Simulation summary

formula & space group & case & functional & remark & energy barrier Eb [eV] \\
\hline
Ti5Si3 & P63/mcm & jump of one matrix silicon atom into an adjacent vacant silicon site, 3.97 Å jump with fractional vector 0.39, 0.61, 0 & DFT (PBEsol) & not checked against measurements; not relaxed in its magnetic state; another atom leaves its site on the way & 5.23 \\